SmPO₄ (P2₁/c) by r2SCAN+D4 => low-frequency dielectric constant 10.8 [experiment: static permittivity 11.1 (ceramic, at microwave frequency)]
geikielite (MgTiO3) (R-3) by PBE0 => low-frequency dielectric constant 18.0 [experiment: static permittivity 17 (ceramic, at 1 MHz)]
antifluorite Mg₂Ge (Fm3̄m) by revPBE => low-frequency dielectric constant 25.3 [experiment: static permittivity 21.7]
3C-SiC (F4̄3m) by DFT-PBEsol => low-frequency dielectric constant 10.4 [experiment: static permittivity 9.72 (β, 300 K)]
tetragonal SrMoO₄ by B3LYP => low-frequency dielectric constant 9.5 [experiment: static permittivity 9.49 (ceramic, microwave frequency)]
NaCl-type NaBr by HSEsol => low-frequency dielectric constant 6.3 [experiment: static permittivity 6.37]
B1 MgS by r2SCAN0 => low-frequency dielectric constant 14.2 [experiment: static permittivity 11 (rock salt)]
zabuyelite (Li2CO3) (C2/c) by RPBE => low-frequency dielectric constant 5.8 [experiment: static permittivity 4.9 (291 K, at 0.2 MHz)]